DFT results

Crystal, Symmetry, Case, Functional, ΔE vs. the undeformed cell [meV per atom], Mean in-plane normal stress in the tension-positive convention [GPa]
CdHgZn₂S₄, "Cm, no. 8", under biaxial strain of -3.6% in the (010) plane, Stillinger-Weber (force field), 27.11, -5.502